DFT results

compound & symmetry & system & theory & density of states within about 0.4 eV of the Fermi level [states/eV per atom] \\
\hline
NaSn₂ intermetallic & C2/m & In incorporated on the Sn sublattice (site 2 of 5), 1 in 16 & DFT-r2SCAN & 0.164 \\